Calculated properties

1. Ba5YO6 (C2/m): r2SCAN meta-GGA least plasma energy over polarisations 2.09 eV, ratio of the second-greatest to the greatest of the three principal plasma energies 0.77, share of sunlight that a flat surface absorbs 70 %, transmittance of daylight through a film 10 nm thick 97 %, plasmonic quality −ε1/ε2 at 633 nm 0.00, reflectance at 633 nm 2 %
2. tetragonal BaLaBi (I4/mmm, #139): r2SCAN meta-GGA ratio of the second-greatest to the greatest of the three principal plasma energies 1, share of sunlight that a flat surface absorbs 60 %, transmittance of daylight through a film 10 nm thick 38 %, plasmonic quality −ε1/ε2 at 633 nm 0.00, reflectance at 633 nm 33 %, contrast of the reflectance between polarisations at 633 nm 10 points
3. monoclinic ScV2O6 (Cm, #8), temperature: 300: r²SCAN+U (remark: without scattering by spins) lattice thermal conductivity in its best direction at 300 K by the Boltzmann equation in r2SCAN+U 4.62 W/(m K), mean lattice thermal conductivity with one isotope of each element at 300 K by the Boltzmann equation in r2SCAN+U 3.72 W/(m K), lattice thermal conductivity along a at 300 K by the Boltzmann equation in r2SCAN+U 3.88 W/(m K), lattice thermal conductivity along b at 300 K by the Boltzmann equation in r2SCAN+U 4.62 W/(m K), lattice thermal conductivity along c at 300 K by the Boltzmann equation in r2SCAN+U 3.22 W/(m K)
4. orthorhombic Li2PtO2 (Immm, #71): HSE06 hybrid DFT net magnetic moment 0.0 μB/atom
5. Laves phase RbBi2: r²SCAN+rVV10, from the Fermi surface mean plasma frequency 6.54 eV
6. monoclinic Pb2Te3 (C2/c, #15): r²SCAN+rVV10 volume 34 Å³/atom
7. monoclinic Ag2Ga2SeS3 (C2, #5), temperature: 300, mass of: Se, mass: 32.1: Boltzmann equation in r²SCAN+rVV10, with Se's mass set to 32.1 mean lattice thermal conductivity at 300 K by the Boltzmann equation in r2SCAN, with one element's mass changed 0.70 W/(m K), lattice thermal conductivity in its best direction at 300 K by the Boltzmann equation in r2SCAN, with one element's mass changed 0.76 W/(m K), lattice thermal conductivity in its worst direction at 300 K by the Boltzmann equation in r2SCAN, with one element's mass changed 0.65 W/(m K), ratio of the best direction's lattice thermal conductivity to the worst's at 300 K by the Boltzmann equation in r2SCAN, with one element's mass changed 1.16, mean lattice thermal conductivity with one isotope of each element at 300 K by the Boltzmann equation in r2SCAN, with one element's mass changed 0.70 W/(m K), mean width of the phonons, as a share of their frequency, at 300 K by the Boltzmann equation in r2SCAN, with one element's mass changed 3.96 %
8. (100)-oriented tetragonal RuRh8 surface (I4/mmm, #139): r2SCAN meta-GGA work function 4.4 eV